DFT results

a Si dangling bond (backed by two Si and one O) with Sb in place of the Si near the interface of SiO2 on Si0.75Ge0.25(001) strained to Si, 0.8 Å into the Si0.75Ge0.25 from interface 2 by HISS (remark: one site in one model; not checked against measurements) => passivation reaction energy (negative if exothermic) exchanging atoms with rhombohedral Sb and Si (Fermi level at mid-gap of Si0.75Ge0.25) 0.40 eV